First-principles data

bond-breaking step RuCl₂(CO)₃* → RuCl(CO)₃* + chlorine adatom on ruthenium (0001) with a preadsorbed NH density of 7.9 nm⁻², surface cell area 1.02 nm² / rev-vdW-DF2 (remark: the barrier may be too high, as the path starts above the reactants' lowest state; the layer rearranges into a higher form than its reference, and a lower one may exist) / stretched Ru-Cl bond length in the TS geometry (bond breaking) 3.23 Å / abs(ν_imag) at the TS, rigid slab 58 1/cm / Bader charge on the adsorbate in the transition state (net) -1.23 e / zero-point energy contribution to the forward activation barrier -0.01 eV